Simulation summary

beta-Ag2Te (P21/c) by HSE → calculated band gap 0.55 eV [measured: band gap 0.01 eV]
RbCdGeAs2 (P-1) by HSE → calculated band gap 1.32 eV
alpha-PdCl2 (No. 58) by G0W0 with spin-orbit coupling → calculated band gap 2.54 eV
orthorhombic La2BaS6 (No. 31) by HSE → calculated band gap 2.09 eV
monoclinic CsSbTe3 (No. 14) by HSE → calculated band gap 0.89 eV
triclinic AuAgCs2Cl6 (No. 2) by HSE → calculated band gap 2.10 eV
tetragonal Ga2HgS4 (No. 82) by HSEsol → calculated band gap 2.66 eV [measured: band gap 2.84 eV (defect chalcopyrite, 298 K)]
monoclinic CdCs2GeI6 (No. 6) by HSE → calculated band gap 1.06 eV
cubic ZnCa (No. 227) by r²SCAN → calculated band gap 0.00 eV
cubic FeTe2 (No. 205) by r²SCAN → calculated band gap 0.00 eV [measured: FeTe2 (Pnnm): band gap 0.92 eV (thermal gap)]
Na2CO3 (P-1) by GGA-PBE → calculated band gap 4.00 eV
orthorhombic BiSn2Ba5Rb (No. 38) by r²SCAN+rVV10 → calculated band gap 0.00 eV